First-principles data

The reaction HfCpCl3 → Hf(C5H5)Cl2* + Cl* (HfCpCl3 = trichloro(cyclopentadienyl)hafnium) on hydroxylated m-ZrO₂(-111) slab carrying 4.5 bridging OH per nm² (1.33 nm² cell, gas at 10 Pa) was studied in transition-state theory on HSE06-D3(BJ)//r2SCAN+rVV10 (remark: r2SCAN+rVV10 missed its lab check on sticking probabilities; includes a rearrangement of the surface; the product can fall back, so it assumes a further step that takes 1 s), where its log10 of the net rate per site in s⁻¹, ignoring competing reactions (150 °C) equals 1.9, its log10 of the net rate per site in s⁻¹, ignoring competing reactions (250 °C) equals 1.5, its log10 of the net rate per site in s⁻¹, ignoring competing reactions (350 °C) equals 1.2 and its log10 of the net rate per site in s⁻¹, ignoring competing reactions (450 °C) equals 0.9.

The reaction O-Mo(NtBu)2(NMe2)* + H2O → O-Mo(NtBu)(NHtBu)(NMe2)(OH)* (addition across a double bond; following O-H* + Mo(NtBu)2(NMe2)2 → O-Mo(NtBu)2(NMe2)* + HNMe2; the grafted Mo is bonded to one O of the surface) on α-cristobalite SiO2(101) with 4.9 single silanols per nm² (1.63 nm² cell) was studied in r2SCAN+rVV10, where its Bader charge of the reacting Mo atom at the transition state equals 2.40 e, its Bader charge of the reacting N atom at the transition state equals -1.25 e, its Bader charge of the reacting O atom at the transition state equals -1.18 e and its Bader charge of the reacting H atom at the transition state equals 0.55 e.

Ti-substituted HfO₂ (monoclinic, P21/c) with a Ti cation fraction of 18.8% (stress-free, one quasi-random Hf26Ti6O64 cell) was studied in DFT (PBEsol) (remark: not checked against measurements), where its shortest edge of the pseudocubic cell equals 5.044 Å, its middle edge of the pseudocubic cell equals 5.124 Å and its longest edge of the pseudocubic cell equals 5.241 Å.

Within transition-state theory on RPBE//r2SCAN+rVV10, the reaction GeH3CH3(g) → GeH2CH3* + H* (dissociative adsorption) at two bonded surface atoms (bare Si and bare Si) on H-terminated Si(110) except at the reaction site (1.25 nm² cell) (remark: r2SCAN+rVV10 missed its lab check on barriers) is found to have a log10 of the rate of crossing the barrier in s⁻¹ (from the gas at 1 Torr, per free site, 400 °C) of -2.3, a log10 of the rate of crossing the barrier in s⁻¹ (from the gas at 1 Torr, per free site, 600 °C) of -1.4, a log10 of the rate of crossing the barrier in s⁻¹ (from the gas at 1 Torr, per free site, 800 °C) of -0.7 and a log10 of the rate of crossing the barrier in s⁻¹ (from the gas at 1 Torr, per free site, 1000 °C) of -0.3.

gaseous CrO2H2 (name: dihydridodioxochromium) was studied in PBE0-D3(BJ)//ωB97X-D3(BJ) (remark: not checked against measurements; the double hybrid and the other functionals disagree), where its vertical ionization energy equals 11.98 eV, its adiabatic ionization energy (the cation is rearranged) equals 7.77 eV, its vertical electron affinity equals 2.72 eV, its adiabatic electron affinity equals 3.33 eV and its anion vertical detachment energy equals 3.72 eV.

the dissociation of Si(CH₃)₂(OC(CH₃)(CHC(CH₃)(O)))* into Si(CH₃)(OC(CH₃)(CHC(CH₃)(O)))* and CH₃* on Ru(0001) was studied in rev-vdW-DF2 (remark: not checked against measurements), where its reaction energy (each species adsorbed separately) equals -0.45 eV.

wurtzite AlN with Sr on 4.17% of the cation sites and Sn on 4.17% of the cation sites (stress-free, one quasi-random Al44Sr2Sn2N48 cell) was studied in DFT (PBEsol) (remark: not checked against measurements), where its lattice constant a equals 3.163 Å and its lattice constant c equals 5.054 Å.

Within rev-vdW-DF2, CHC adsorbate on PtSi(011) with Si termination, indexed with axes b < a < c is found to have a shortest bond from adsorbate C to surface Si of 1.81 Å, a C-C bond length within the adsorbate of 1.22 Å and a C-H bond length within the adsorbate of 1.07 Å.

the reaction Ti(N(CH3)2)4(g) + 3 Al(CH3)3(g) + 5/2 H2(g) → Al3Ti(s) + 4 CH3NCH2(g) + 9 CH4(g) was studied in ωB97M(2) with measured sublimation enthalpies and rev-vdW-DF2's formation energy of the solid (remark: the same calculation in ωB97M-V missed its lab check), where its reaction enthalpy at 298 K equals -1.00 eV.

wurtzite GaN with 16.7% Mg and 16.7% Si on the cation sublattice ((0001) film at +2% biaxial strain, one quasi-random Ga32Mg8Si8N48 cell) was studied in r2SCAN+rVV10 (remark: not checked against measurements), where its static permittivity perpendicular to c (at fixed strain) equals 10.21 and its static permittivity along c (at fixed strain) equals 10.72.

Within DD-PBE0 on HSE06 geometries, a substitutional magnesium impurity at the gallium site next to a vacant gallium site in wurtzite gallium(III) nitride (No. 186) (charge -1, spin 3/2, about C1 symmetry, nucleus: Ga with 4 N at 1.93 to 1.95 Å, 5.15 Å from the atom with the most spin) is found to have a net spin on the atom (in its Voronoi cell) of -0.002 electrons.

Within r2SCAN ΔSCF, Al on Ga's site next to interstitial Ga in beta-Ga2O3 (C2/m) (charge +3, on the Ga site with 4 O at 1.84 to 1.87 Å, atom: Ga with 4 O at 1.75 to 1.92 Å and 1 Ga at 2.61 Å, part of the defect) (remark: such values missed their lab check, which had only other elements) is found to have a core-level Ga 2p binding-energy shift (relative to the mean over Ga's sites in the perfect crystal) of 1.77 eV, an initial-state part of the Ga 2p shift (relative to the mean over Ga's sites in the perfect crystal) of 1.91 eV and a final-state (screening) part of the Ga 2p shift (relative to the mean over Ga's sites in the perfect crystal) of -0.14 eV.

Within PBEsol on HSE06 geometries, a substitutional chromium impurity at the silicon site in 4H-silicon carbide (4H polytype, charge -2, spin 2, on the quasi-cubic site of Si, about C3v symmetry, nucleus: C with 4 Si at 1.86 to 1.90 Å, 4.78 Å from the atom with the most spin, mean of 6 alike) is found to have an isotropic ¹³C hyperfine coupling a of 4.91 MHz, an axial ¹³C hyperfine coupling b (A∥ = a + 2b) of 0.39 MHz and a net spin on the atom (in its Voronoi cell) of 0.013 electrons.

Within r2SCAN+rVV10, the reaction Hf-O + H2 → Hf-H + H-O of one molecule with one Hf-O bond in amorphous HfSiO4 (at one 1.94 Å bond picked for a low transition state and for a low product, with the attacked Hf bonded to 7 O, and the leaving O to 2 Hf at an angle of 122° to the bond, at the transition state) (remark: a learned potential made the glass; other bonds change too; the attacked bond doesn't fully break) is found to have an imaginary wavenumber with the rest of the glass held still of 1034 cm-1, a distance from the attacked Hf to the leaving O of 2.07 Å, a distance from the attacked Hf to the molecule's attacking H of 1.99 Å, a distance from the molecule's attacking H to the transferred H of 1.05 Å and a distance from the leaving O to the transferred H of 1.21 Å.

A C atom (in CH4AlO; bonded to 3 H and Al) of the adsorbed product of the step O-AlMe2* + H2O → O-AlMe(OH)* + CH4 (earlier: AlMe3 monomer binds at O-H and loses Me as CH4) on OH-terminated amorphous InGaZnO₄ (6.9 OH nm⁻²) (coverage 0.86 per nm²) was studied in r2SCAN ΔSCF on r2SCAN+rVV10 geometries (remark: not checked against measurements; one small patch, and a learned potential made the glass; the surface is metastable, as it has a lower form; the product may have lower forms), where its core-level C 1s binding-energy shift (relative to C bonded to 3 H and Al in gaseous AlMe3) equals -1.65 eV, its initial-state part of the C 1s shift (relative to C bonded to 3 H and Al in gaseous AlMe3) equals -0.82 eV and its final-state (screening) part of the C 1s shift (relative to C bonded to 3 H and Al in gaseous AlMe3) equals -0.83 eV.

nickel disilicide(110) (No. 225) was studied in optB88-vdW//rev-vdW-DF2 (remark: not checked against measurements), where its work function equals 4.8 eV. In the lab, NiSi2 (Fm-3m) shows a work function of 5.03 eV.

gaseous CuCp(NMe3) (name: (cyclopentadienyl)(trimethylamine)copper) was studied in PBE0-D3(BJ)//ωB97X-D3(BJ) (remark: not checked against measurements; the ion is at best metastable; a dipole-bound anion wouldn't show in this basis), where its adiabatic electron affinity (the anion is in loosely held pieces) equals -0.50 eV.

Within ωB97M-V//ωB97X-D3(BJ), electron-impact cracking of SiHFBr gas to SiHBr⁺ + F + 2e⁻ (remark: not checked against measurements) is found to have a thermochemical threshold energy at 0 K of 13.96 eV.

a bilayer of α-In2Se3 (fourfold side down) on α-In2Se3 (fourfold side up) in AcBbA BcCaB stacking (under a vertical pressure of 0.5 GPa, sites lettered from the bottom, anions in capitals) was studied in rev-vdW-DF2 (remark: not checked against measurements; a layer's own planes slip at some shifts, so it may keep its form only by symmetry), where its calculated band gap equals 0.5 eV.

SiH₂N(C(CH₃)(NCH(CH₃)₂))(CH(CH₃)₂)* → SiHN(C(CH₃)(NCH(CH₃)₂))(CH(CH₃)₂)* + H* on the Co/Si-terminated CoSi(100) surface was studied in harmonic transition-state theory on r2SCAN+rVV10//rev-vdW-DF2 (remark: the same calculation in rev-vdW-DF2 missed its lab check on barriers; the slab's lower magnetic state isn't used), where its log10 of the forward rate constant in s⁻¹ (200 °C) equals 11.9, its log10 of the forward rate constant in s⁻¹ (300 °C) equals 12.1, its log10 of the forward rate constant in s⁻¹ (400 °C) equals 12.2 and its log10 of the backward rate constant in s⁻¹ (300 °C, per site at unit coverages) equals 12.5.

Within LAK, CaZnSn (P63/mmc) (r2SCAN structure) is found to have a ballistic conductance per area (across the (0001) plane) of 0.0372 ×10¹⁵ S/m², a ballistic conductance per area (across the (10-10) plane) of 0.0753 ×10¹⁵ S/m², a ballistic conductance per area (across the (11-20) plane) of 0.0771 ×10¹⁵ S/m² and a ballistic conductance per area (across the (10-11) plane) of 0.0709 ×10¹⁵ S/m².

SiH₂F_ads → SiHF_ads + H_ads on silicon-terminated TiSi₂(111) with the C54 structure was studied in harmonic transition-state theory on r2SCAN+rVV10//rev-vdW-DF2 (remark: the same calculation in rev-vdW-DF2 missed its lab check on barriers), where its log10 of the forward rate constant in s⁻¹ (200 °C) equals 11.4, its log10 of the forward rate constant in s⁻¹ (300 °C) equals 11.7, its log10 of the forward rate constant in s⁻¹ (400 °C) equals 11.9 and its log10 of the backward rate constant in s⁻¹ (300 °C, per site at unit coverages) equals 8.5.

Within LAK on r2SCAN geometries, an In atom (bonded to 4 O; to 5 O without the defect; 3.46 Å from the defect) at interstitial H (charge -1; as a hydroxyl; nearest metals In at 2.7 Å, In at 2.7 Å, In at 3.0 Å, In at 3.3 Å and In at 3.5 Å) in a-InGaZnO (In:Ga:Zn = 3:1:1) (remark: such values missed their lab check, which had only other elements; a learned potential made the glass; it may ionize in a larger cell; metals trap two of the electrons, and in HSE06 such forms are almost never as stable as charge +1) is found to have a quadrupole coupling C_Q of ¹¹⁵In of -221 MHz.

The metal atom (of those within 4 Å) whose 1s level changes most at an O vacancy (charge +2) in a-InGaZnO (In:Ga:Zn = 4:1:1) was studied in HSE06 ΔSCF on r2SCAN geometries (remark: not checked against measurements; a learned potential made the glass; most sites include a lasting rearrangement of the glass), where its scatter (1σ) of the core-level In 3d binding-energy shift (over 13 sites where that is In) equals 0.42 eV.